Calculated properties

formula & case & theory & remark & result \\
\hline
InGaZnO₄ in the amorphous phase & O atom (neighbours Zn at 2.01 Å (which has 5 O), In at 2.08 Å (5 O), In at 2.16 Å (5 O), Ga at 2.16 Å (4 O); 2.57 Å from the defect) at an O vacancy holding one H (charge +1; as H on metal; the missing O was bonded to 1 In, 2 Ga and 1 Zn; nearest metals Ga at 1.9 Å, Zn at 2.1 Å, In at 2.3 Å, Ga at 2.5 Å and Ga at 2.9 Å) & LAK ΔSCF on r2SCAN geometries & not checked against measurements; a learned potential made the glass; without the cell's charged background, about 0.2 eV higher per unit of positive charge & oxygen 1s core-level binding energy minus its mean value in the film without defects -0.12 eV \\
4H-silicon carbide & O_C-P_C complex, 4H polytype, charge +1, on the C site with 4 Si at 1.89 Å, atom: O with 2 Si at 1.68 to 1.69 Å, part of the defect & r2SCAN ΔSCF & such values missed their lab check & O 1s core-level binding energy shift relative to substitutional O on the C site in charge state +2 -2.28 eV; O 1s initial-state CLS vs. O_C (q = +2) -2.80 eV; final-state contribution to the O 1s core-level shift relative to O on the C site in charge state +2 0.52 eV \\
amorphous Al2O3 on amorphous InGaZn4O7 & O atom (bonded to 2 Al at 1.75 to 1.78 Å and 1 Zn at 1.97 Å; 0.2 Å into the amorphous InGaZn4O7 from the interface) in a stack & r2SCAN ΔSCF on HSE06 geometries & atoms' shifts narrowly missed their lab check; one small model of the interface & O 1s binding energy shift relative to the average inside the amorphous InGaZn₄O₇ 0.39 eV \\
HfO₂/nitrided SiO₂/Si(001) & O atom (bonded to 4 Hf at 2.08 to 2.25 Å; 2.2 Å into the amorphous HfO2 from the SiO2/HfO2 interface nearest the channel's lower face) in a stack & HSE06 ΔSCF & atoms' shifts narrowly missed their lab check; one small model of the interface; includes this model's interface dipole & ΔEB(O 1s) relative to the average inside the amorphous SiO₂ on the upper channel face -0.62 eV \\
α-cristobalite SiO2(101) with 4.9 single silanols per nm² & O atom (in C2H8GaHfO3; bonded to Ga and Hf; accepting an H bond from O) of the adsorbed product of the step Hf-O-H* + GaMe3 → Hf-O-GaMe2* + CH4 (earlier: HfCl4 binds at O-H and loses Cl as HCl, then H2O replaces the grafted group's Cl with OH, releasing HCl (three times)), coverage 0.61 per nm² & r2SCAN ΔSCF on r2SCAN+rVV10 geometries & not checked against measurements; the product may have lower forms & EB(O 1s) − EB(O 1s of O bonded to 2 H in gas-phase H₂O) -4.15 eV; initial-state contribution to the oxygen 1s chemical shift from oxygen with 2 bonded hydrogen neighbours in H₂O vapour -0.61 eV; final-state term of ΔBE(O 1s) vs. gas-phase H₂O (reference O bonded to 2 H) -3.54 eV \\
amorphous In-Ga-Zn oxide (In:Ga:Zn = 1:4:1) & O atom (of those within 4 Å) whose 1s level changes most at an O vacancy holding one H (charge -1; with two electrons trapped on metals) & HSE06 ΔSCF on r2SCAN geometries & not checked against measurements; a learned potential made the glass; without the cell's charged background, about 0.2 eV higher per unit of positive charge; some sites may ionize in a larger cell; some sites include a lasting rearrangement of the glass; most sites are probably less stable than at charge +1 & O 1s core-level shift (CLS) averaged over 6 sites and referenced to the mean O binding energy in the defect-free film -0.36 eV; O 1s core-level binding energy shift relative to the O average in the defect-free film (minimum over 6 sites) -0.76 eV; highest of 6 site-resolved oxygen 1s binding-energy shifts, with the oxygen mean in the defect-free film taken as zero 0.26 eV \\
amorphous In-Ga oxide (In:Ga = 2:1) & O atom (of a hydroxyl; neighbours In at 2.17 Å (which has 6 O), In at 2.19 Å (6 O), In at 2.24 Å (6 O); H at 1.013 Å; 1.01 Å from the defect) at interstitial H (charge +1; as a hydroxyl; nearest metals In at 2.4 Å, In at 2.6 Å, In at 2.7 Å, In at 2.7 Å and Ga at 2.9 Å) & LAK ΔSCF on r2SCAN geometries & a learned potential made the glass; without the cell's charged background, about 0.2 eV higher per unit of positive charge & oxygen 1s core-level binding energy minus its mean value in the film without defects 1.44 eV \\
amorphous multicomponent oxide with In, Ga and Zn cations in a mole ratio of 10:1:1 & O atom (neighbours In at 2.11 Å (which has 4 O), In at 2.19 Å (6 O), In at 2.20 Å (5 O); 3.16 Å from the defect) at an O vacancy holding one H (charge -1; as H on metal; the missing O was bonded to 3 In; nearest metals In at 2.1 Å, In at 2.2 Å, In at 2.4 Å, Ga at 2.9 Å and In at 3.5 Å) & LAK ΔSCF on r2SCAN geometries & not checked against measurements; a learned potential made the glass; it may ionize in a larger cell; metals trap two of the electrons, and in HSE06 such forms are almost never as stable as charge +1; includes a lasting rearrangement of the glass; without the cell's charged background, about 0.2 eV higher per unit of positive charge & oxygen 1s core-level binding energy minus its mean value in the film without defects -0.51 eV \\
bare monoclinic-phase HfO₂ (1̄11) substrate & O atom (bonded to H and C, and to Hf of the surface) of intact adsorbed acetic acid, coverage 0.76 per nm² & PBEsol ΔSCF on r2SCAN+rVV10 geometries & not checked against measurements; at best metastable, as a reacted form is lower & O 1s binding energy shift relative to O bonded to H and C in gas-phase AcOH -2.03 eV \\
bare, unpassivated amorphous Al₂O₃ & O atom (in OH; bonded to H, and to Al of the surface; accepting an H bond from O) of reacted H2O (split into OH (on Al) and H (on O)), coverage 0.90 per nm² & r2SCAN ΔSCF on r2SCAN+rVV10 geometries & not checked against measurements; one small patch, and a learned potential made the glass; other products may be lower & EB(O 1s) − EB(O 1s of O bonded to 2 H in gas-phase H₂O) -2.01 eV; initial-state contribution to the oxygen 1s chemical shift from oxygen with 2 bonded hydrogen neighbours in H₂O vapour 0.07 eV; final-state term of ΔBE(O 1s) vs. gas-phase H₂O (reference O bonded to 2 H) -2.08 eV \\
a-ZrO₂ on a-Al₂O₃ & O atom (bonded to 3 Al at 1.74 to 1.93 Å; 4.2 Å into the amorphous Al2O3 from the interface) in a stack & HSE06 ΔSCF & atoms' shifts narrowly missed their lab check; one small model of the interface; includes this model's interface dipole & O 1s binding energy shift relative to the average inside the amorphous ZrO₂ 0.97 eV \\
a-Al₂O₃ on a-In₃GaZn₂O₈ & O atom (bonded to 1 H at 0.98 Å, 1 Zn at 2.13 Å and 2 In at 2.20 to 2.32 Å; bonded to the added H; 7.3 Å into the amorphous In3GaZn2O8 from the interface) at an O vacancy with added 2 H (charge +4; 5.7 Å into the amorphous In3GaZn2O8 from the interface) in a stack & r2SCAN ΔSCF on HSE06 geometries & atoms' shifts narrowly missed their lab check; one small model of the interface; includes a wider rearrangement of the stack; the passivant doesn't stay bonded at the defect; the defect has rebonded away from its first site & O 1s core-electron binding energy shift (ΔCEBE), zeroed at the interior average of the amorphous In₃GaZn₂O₈ film without the defect 2.06 eV \\
amorphous In-Ga-Zn oxide (In:Ga:Zn = 3:1:2) & O atom (neighbours Zn at 2.03 Å (which has 4 O), In at 2.12 Å (6 O), In at 2.14 Å (5 O), Zn at 2.23 Å (4 O); 3.64 Å from the defect) at an O vacancy holding two H (charge 0; as two H on metals; the missing O was bonded to 2 In, 1 Ga and 1 Zn; nearest metals In at 2.1 Å, In at 2.1 Å, Ga at 2.3 Å, Zn at 2.8 Å and Ga at 3.3 Å) & LAK ΔSCF on r2SCAN geometries & not checked against measurements; a learned potential made the glass; includes a lasting rearrangement of the glass & oxygen 1s core-level binding energy minus its mean value in the film without defects -0.29 eV \\
amorphous multicomponent oxide with In, Ga and Zn cations in a mole ratio of 1:1:2 & O atom (neighbours Ga at 1.89 Å (which has 5 O), Zn at 1.97 Å (4 O), Zn at 2.08 Å (5 O), In at 2.18 Å (5 O)), defect-free, quenched sample 4 & HSE06 ΔSCF on r2SCAN geometries & not checked against measurements; a learned potential made the glass & oxygen 1s core-level binding energy minus its mean value in the film without defects -0.61 eV \\
a-Al₂O₃ on a-SiO₂ & O atom (bonded to 2 Si at 1.61 to 1.62 Å with an angle of 150°; 2.3 Å from the defect's centre; 6.5 Å into the amorphous SiO2 from the interface) at an O vacancy (charge +1; spin moment 1 μB; 5.9 Å into the amorphous SiO2 from the interface) in a stack & r2SCAN ΔSCF on HSE06 geometries & atoms' shifts narrowly missed their lab check; one small model of the interface; the mean of any spin-split line & EB(O 1s, with defect) − EB(O 1s, same atom without defect) 0.73 eV \\
indium zinc oxide (amorphous, 1 In per 2 Zn) & O atom (of a hydroxyl; neighbours Zn at 1.98 Å (which has 4 O), Zn at 2.10 Å (5 O), Zn at 2.14 Å (5 O); H at 0.986 Å; 0.99 Å from the defect) at interstitial H (charge -1; as a hydroxyl; nearest metals Zn at 2.3 Å, Zn at 2.6 Å, Zn at 2.6 Å, Zn at 2.6 Å and Zn at 2.7 Å) & HSE06 ΔSCF on r2SCAN geometries & a learned potential made the glass; it may ionize in a larger cell; metals trap two of the electrons, and in HSE06 such forms are almost never as stable as charge +1; without the cell's charged background, about 0.2 eV higher per unit of positive charge & oxygen 1s core-level binding energy minus its mean value in the film without defects 1.35 eV \\
SiO₂/4H-SiC(112̄0) & O atom (bonded to 2 Si at 1.62 to 1.64 Å with an angle of 132°; 4.3 Å from the defect's centre; 5.4 Å into the amorphous SiO2 from the interface) at an O vacancy (charge +2; 4.0 Å into the amorphous SiO2 from the interface) in a stack & HSE06 ΔSCF & atoms' shifts narrowly missed their lab check; one small model of the interface; not converged with the cell's size & EB(O 1s, with defect) − EB(O 1s, same atom without defect) 1.12 eV \\
indium zinc oxide (amorphous, 1 In per 5 Zn) & O atom (neighbours Zn at 2.03 Å (which has 4 O), In at 2.15 Å (5 O), In at 2.21 Å (5 O), In at 2.28 Å (6 O); 2.7 Å from the defect) at an O vacancy (charge 0; the missing O was bonded to 1 In and 3 Zn; nearest metals Zn at 1.7 Å, Zn at 1.8 Å, Zn at 2.1 Å, In at 2.2 Å and Zn at 2.9 Å) & LAK ΔSCF on r2SCAN geometries & not checked against measurements; a learned potential made the glass; it may ionize in a larger cell & oxygen 1s core-level binding energy minus its mean value in the film without defects 0.13 eV \\
O-precovered Ru(0001) (0.25 ML, hcp sites, 2×2) & O atom (in ClMoO2; bonded to Mo) of the adsorbed product of the step MoO2Cl2 → MoO2Cl* + Cl*, coverage 0.99 per nm² & RPBE ΔSCF on r2SCAN+rVV10 geometries & not checked against measurements; the product may have lower forms & ΔBE(O 1s) vs. O bonded to Mo in MoO₂Cl₂(g) (adsorbate-free surface work function Φ added) -3.54 eV \\
amorphous In-Ga-Zn oxide (In:Ga:Zn = 4:2:3) & O atom (neighbours Ga at 1.88 Å (which has 4 O), In at 2.05 Å (5 O), In at 2.06 Å (5 O); 2.43 Å from the defect) at an O vacancy (charge 0; the missing O was bonded to 3 In and 1 Zn; nearest metals Zn at 1.8 Å, In at 2.1 Å, In at 2.6 Å, In at 2.7 Å and Ga at 3.1 Å) & HSE06 ΔSCF on r2SCAN geometries & not checked against measurements; a learned potential made the glass & oxygen 1s core-level binding energy minus its mean value in the film without defects -0.02 eV \\
SiO2 on Si0.75Ge0.25(001) strained to Si & O atom (bonded to 2 Si at 1.64 to 1.65 Å with an angle of 152°; 1.5 Å from the defect's centre; 1.0 Å into the amorphous SiO2 from the interface) at a Ge vacancy (charge 0; 0.5 Å into the Si0.75Ge0.25 from the interface) in a stack & PBEsol ΔSCF on HSE06 geometries & atoms' shifts narrowly missed their lab check; one small model of the interface; the alloy is an ordered stand-in; atoms move off their sites & EB(O 1s, with defect) − EB(O 1s, same atom without defect) 0.21 eV; O 1s chemical shift due to initial-state effects, relative to the same atom in the defect-free system 0.26 eV; screening part of the defect-induced O 1s core-level shift (same atom, with vs. without the defect) -0.05 eV \\
TiN(111), with a full layer of O in the places of the next N, and H on one O in three & O atom (in ClMoO2; bonded to Mo; accepting an H bond from O; one of 2 alike) of the adsorbed product of the step O-H* + MoO2Cl2 → O-MoO2Cl* + HCl, coverage 1.08 per nm² & RPBE ΔSCF on r2SCAN+rVV10 geometries & not checked against measurements; an idealized termination; the product may have lower forms & ΔBE(O 1s) vs. O bonded to Mo in MoO₂Cl₂(g) (adsorbate-free surface work function Φ added) -4.50 eV \\
SiO₂ film on the Si(001) substrate in model 3 & O atom (bonded to 2 Si at 1.62 to 1.68 Å with an angle of 118°; 3.7 Å from the defect's centre; 0.5 Å into the Si from the interface) at a Si dangling bond (backed by three Si, a centre of the Pb family) with added F (charge 0; 0.5 Å into the Si from the interface) in a stack & HSE06 ΔSCF & atoms' shifts narrowly missed their lab check; one small model of the interface & EB(O 1s, with defect) − EB(O 1s, same atom without defect) -0.05 eV \\
indium zinc oxide (amorphous, 1 In per 3 Zn) & O atom (neighbours Zn at 1.87 Å (which has 3 O), Zn at 2.06 Å (5 O), In at 2.09 Å (5 O), Zn at 2.13 Å (5 O); 2.45 Å from the defect) at an O vacancy (charge +2; the missing O was bonded to 1 In and 3 Zn; nearest metals Zn at 2.0 Å, Zn at 2.3 Å, In at 2.6 Å, Zn at 2.7 Å and Zn at 3.3 Å) & LAK ΔSCF on r2SCAN geometries & not checked against measurements; a learned potential made the glass; without the cell's charged background, about 0.2 eV higher per unit of positive charge & oxygen 1s core-level binding energy minus its mean value in the film without defects 0.16 eV \\